Computed values

When BaSr2Ti3O9 in P-3m1 (under biaxial strain of +1% in the (0001) plane) is calculated with GGA-PBEsol (remark: doubtful: the result may have an error that comes from the set-up or the analysis), the CBM effective mass is 0.55 mₑ.

When Pb2ZrTiO6 (lead zirconate titanate 50/50) in P4mm (-0.75% uniaxial strain parallel to [100]) is calculated with GGA-PBEsol (remark: doubtful), the CBM effective mass is 0.83 mₑ.

When AgCuS in Pnma (+1% uniaxial strain along [010]) is calculated with GGA-PBE (remark: doubtful), the CBM effective mass is 1.00 mₑ.

When Mg2Bi2O7 in C2/m is calculated with r²SCAN, the CBM effective mass is 0.24 mₑ.

When a sheet of MoSeTe (+3.6% in-plane biaxial strain) is calculated with GGA-PBEsol, the CBM effective mass is 0.47 mₑ.

When W2Mo2S7Se in P3m1 is calculated with GGA-PBEsol (remark: doubtful), the CBM effective mass is 0.64 mₑ.

When Al2Zr2O7 in C2/m (at 4 GPa) is calculated with GGA-PBEsol, the CBM effective mass is 1.11 mₑ.

When MgLaLuO4 in I4mm is calculated with GGA-PBEsol, the CBM effective mass is 0.54 mₑ.

When Li5AgCl6 in C2/m is calculated with LDA, the CBM effective mass is 0.53 mₑ.

When Cd3ZnTe2Se2 in Amm2 (-3.6% uniaxial strain along [001]) is calculated with r²SCAN, the CBM effective mass is 0.10 mₑ.

We ran GGA-PBE on La2YLuO6 in P3m1 (+0.5% uniaxial strain parallel to [0001]) and found that its CBM effective mass is 1.09 mₑ.

When Zn2GaAl3O8 in Cm (+1% uniaxial strain along [010]) is calculated with GGA-PBEsol, the CBM effective mass is 0.30 mₑ.

We ran GGA-PBE on Ga3AlAs4 in Amm2 (at 6 GPa) and found that its CBM effective mass is 0.06 mₑ.

We ran PW91 on Sc2InGaO6 in P-3m1 (+1.6% (0001) biaxial strain, out-of-plane dimension fixed) and found that its CBM effective mass is 0.29 mₑ.

When Ge3Si13 in Cm (under biaxial strain of -0.8% in the (001) plane) is calculated with GLLB-SC, the CBM effective mass is 0.29 mₑ.

We ran GGA-PBEsol on H2Mg2SiO5 in Imm2 and found that its CBM effective mass is 0.46 mₑ.